DFT results

## one Ar atom on free-standing monolayer 1H-MoS2 with one Mo vacancy
rev-vdW-DF2 on r²SCAN+rVV10 geometries results
remark: r2SCAN+rVV10 missed its lab check on the few such cases measured; partly strain, at r2SCAN+rVV10's lattice constant
transition-state energy E_TS for crossing the membrane, relative to the free gas: 4.10 eV

## gas-phase dissociative electron attachment e⁻ + SnMe2(tBu) → SnMe(tBu) + CH3⁻
B2GP-PLYP-D3(BJ)//ωB97X-D3(BJ) results
remark: not checked against measurements
thermodynamic energy threshold E_thr at 0 K: 1.70 eV